Calculated properties

| formula | symmetry | case | theory | surface energy [J m⁻²] |
|---|---|---|---|---|
| LaPtAl | Pnma | (100) surface, ending in La over Al | r2SCAN meta-GGA | 1.18 |
| C-type FeP3O9 (010) | - | top layer FeO, then O | r²SCAN+U | 1.33 |
| ordered MgTe0.5S0.5 (001) | I-42d, tetragonal | top layer half a layer of Mg, then TeS | r²SCAN+rVV10 | 0.79 |
| Sn2NdBaS6 (010) | Pmc21, orthorhombic | top layer S, then S and Ba | r2SCAN meta-GGA | 0.54 |
| Nb2Mg3O8 (010) | Cmce, orthorhombic | top layer half a layer of MgO2, then 2 O | r2SCAN meta-GGA | 1.43 |
| Cu3Ti2 (103) | I4/mmm, tetragonal | top layer half a layer of Cu, then Ti, Cu and Cu | r2SCAN meta-GGA | 2.12 |
| CuZn2IrO6 | P21/c | (001) surface, ending in Zn over O | r2SCAN meta-GGA | 1.21 |
| LaMgRh | Pnma | (100) surface, ending in Mg over La | r2SCAN meta-GGA | 0.91 |